DFT results

r2SCAN+D3(BJ) predicts that a sheet of Sn3S5Se (P31m) (2 layers) (remark: doubtful) has an electron affinity of 5.08 eV.